With DFT-HSE06, we obtain for the Hf-Mg pair (HfAl–MgAl) in theta-Al2O3 (C2/m, No. 12) (remark: shallow levels aren't counted) a highest stable charge of 1 e and a lowest stable charge of -2 e.
With DFT-HSE06, we obtain for B on Si's site next to P on Si's site in alpha-quartz SiO2 (P3221) (remark: shallow levels aren't counted) a highest stable charge of 1 e.